Calculated properties

| formula | symmetry | system | functional | remark | result |
|---|---|---|---|---|---|
| gas-phase dissociative ionization e⁻ + Ni(CO)2(thf) → Ni(CO)2⁺ + THF + 2 e⁻ | - | thf: tetrahydrofuran | r2SCAN-D4//ωB97X-D3(BJ) | not checked against measurements; the double hybrid and the other functionals disagree | minimum energy thermochemically required for the reaction at 0 K 9.26 eV |
| hydroxyl-covered β-Ga2O3(010) slab with 5.8 terminal and 5.8 bridging OH per nm² of surface | - | N atom (in C6H18HfN3; bonded to 2 C and Hf; one of 2 alike) of the adsorbed product of the step O-H* + Hf(NMe2)4 → O-Hf(NMe2)3* + HNMe2, adsorption density 0.73 nm⁻² | r2SCAN+rVV10 | the product may have lower forms | shortest N–C bond length 1.44 Å; maximum N–C bond length 1.45 Å; d(N–Hf) 2.05 Å; perpendicular height above the outermost heavy atom of the adsorbate-free substrate 1.7 Å |
| amorphous In-Ga-Zn oxide (In:Ga:Zn = 2:1:1) | - | O atom (bonded to 2 In, 1 Ga and 1 Zn; 3.29 Å from the defect) at interstitial H (charge +1; as a hydroxyl; nearest metals Zn at 2.4 Å, Ga at 2.5 Å, In at 2.7 Å, Zn at 2.8 Å and Ga at 3.1 Å) | r²SCAN | not checked against measurements; a learned potential made the glass; without the cell's charged background, about 0.2 eV higher per unit of positive charge; with the core hole its sign may differ | initial-state contribution to the O 1s binding energy shift from the average over O atoms in the defect-free film 0.14 eV; initial-state O 1s core-level binding energy shift relative to the same atom in the defect-free structure 0.12 eV |
| amorphous Si40O40N18C10H14 cell representing SiOCN with 11 at.% H | - | reaction Si-C + H2O → Si-OH + H-C of one molecule with one Si-C bond, at one 1.88 Å bond picked as typical, with the attacked Si bonded to 2 O, 1 N and 1 C, and the leaving C to 4 Si at angles of 105°, 111° and 122° to the bond | r2SCAN+rVV10 | this method missed its lab check on reaction energies; the glass is a bond-switching model; other bonds change too | G(products) − G(reactants) at 25 °C with each gas at 1 bar 0.38 eV; G(products) − G(reactants) at 400 °C with each gas at 1 bar 1.05 eV; G(products) − G(reactants) at 900 °C with each gas at 1 bar 1.92 eV |
| one Cs atom on suspended single-layer 1H-MoS2 with a vacancy cluster of one Mo plus its six nearest-neighbour S atoms | - | saddle-point geometry for through-sheet diffusion | r2SCAN+rVV10 | - | distance of the atom from the monolayer mid-plane 0.01 Å; Bader effective charge of Cs, positive for electron loss 0.52 e; Hirshfeld moment on Cs 0.03 μB; net spin moment 1 μB; shortest Cs-Mo distance 3.17 Å; shortest Cs-S distance 3.66 Å |
| amorphous SiO2 with 4.1 OH per nm² | - | N atom (in C6H16NSi; bonded to 2 C and Si; accepting an H bond from O) of reacted SiH3(NiPr2) (split into C6H16NSi (on O) and H (on Si)), coverage 0.69 per nm² | HSE06 ΔSCF on r2SCAN+rVV10 geometries | its lab check passed, but had no case like this; one small patch, and a learned potential made the glass; the surface is metastable, as it has a lower form; other products may be lower | N 1s binding energy (referenced to the vacuum level of the adsorbate-free surface, calibrated to one measured line) 404.36 eV |
| gallium mononitride | - | H_{i}-F_{N} pair, charge +1, C1 symmetry, local vibrational mode: the highest of 4 | HSE06 at r2SCAN's lattice | - | harmonic frequency calculated in the 72-atom host supercell with one k-point 1859 cm^-1 |
| AlSc2 | P6_3/mmc, #194 | - | RPBE//rev-vdW-DF2 | - | harmonic formation enthalpy at 298 K -0.346 eV per atom |
| F-loss channel forming GaCl2⁻ in DEA to gaseous GaFCl2 | - | - | r2SCAN-D4//ωB97X-D3(BJ) | not checked against measurements | minimum energy thermochemically required for the reaction at 0 K 2.16 eV |
| bare a-InGaZnO4 | - | C atom (in C6H16NSi; bonded to 3 H and C; one of 4 alike) of reacted SiH3(NiPr2) (split into C6H16NSi (on Ga and O) and H (on Zn)), adsorption density 0.86 nm⁻² | HSE06 ΔSCF on r2SCAN+rVV10 geometries | its lab check passed, but had no case like this; one small patch, and a learned potential made the glass; other products may be lower | C 1s binding energy (referenced to the vacuum level of the adsorbate-free surface, calibrated to one measured line) 290.82 eV |
| gallium monophosphide | - | V_{P}-V_{Ga} pair, charge +1, spin 1/2, about Cs symmetry, nucleus: Ga with 4 P at 2.34 to 2.41 Å, 5.77 Å from the atom with the most spin, mean of 2 alike | PBEsol on HSE06 geometries | the isotropic part lacks core polarization | A_iso(⁶⁹Ga) 40.9 MHz; anisotropic part (A∥ − a_iso)/2 of the ⁶⁹Ga hyperfine interaction 5.74 MHz |
| Ir(EtCp)(cod) adsorbed on Al/Ir-terminated IrAl(110) precovered with 4.5 Al per nm² | - | 1.79 nm² cell, cod: 1,5-cyclooctadiene | rev-vdW-DF2 | this method missed its lab check on clean surfaces | chemisorption or physisorption energy (negative if bound) -2.80 eV |
| non-crystalline Al2O3 | - | one Ne atom, at rest in the lowest-energy site of one cell, centered 2.49 Å from the nearest atom of the pristine glass, shortest contact Ne–Al 2.62 Å | r2SCAN+rVV10 | a learned potential made the glass | net charge on the Ne atom by Bader partitioning -0.05 e; largest single-atom displacement of the glass network 0.14 Å; strain energy stored in the glass 0.03 eV |
| bare Ru(0001) vs. a-SiO2 (4.1 OH/nm²) | - | initial uptake of bis(tert-butylimido)bis(dimethylamido)molybdenum with no inhibitor, at 10 Pa precursor | transition-state theory on r2SCAN+rVV10 (no better than guessing on published processes) | this method missed its lab check on sticking probabilities; first steps on ideal surfaces, not a film's selectivity; one patch of a glass that a learned potential made; the slab has a lower form; this approach missed its lab check on selectivity; uptake on Ru(0001) may be too high; uptake on SiO2 may be too high | log10 of the uptake rate ratio of Ru(0001) to SiO2 at 150 °C 0.0; log10 of the uptake rate ratio of Ru(0001) to SiO2 at 250 °C 0.0; log10 of the uptake rate ratio of Ru(0001) to SiO2 at 350 °C 0.0 |
| molybdenum | Im-3m, #229 | substrate-free layer, 1.12 nm thick, parallel to the (110) plane, at 300 K, for charge transport in the [1-1-1] direction in a slab of 5 atomic planes | RPBE on rescaled r2SCAN geometries | not checked against measurements | ballistic-limit G/W (chemical potential shift Δμ = -0.2 eV) 18.5 G₀/nm; ballistic-limit G/W (chemical potential shift Δμ = -0.1 eV) 18.5 G₀/nm; ballistic-limit G/W (chemical potential shift Δμ = +0.1 eV) 22.4 G₀/nm; ballistic-limit G/W (chemical potential shift Δμ = +0.2 eV) 25.1 G₀/nm |
| the gas-phase dissociative ionization e⁻ + BBr3(NCMe) → BBr3⁺ + MeCN + 2 e⁻ | - | NCMe: acetonitrile | r2SCAN-D4//ωB97X-D3(BJ) | not checked against measurements | minimum energy thermochemically required for the reaction at 0 K 10.63 eV |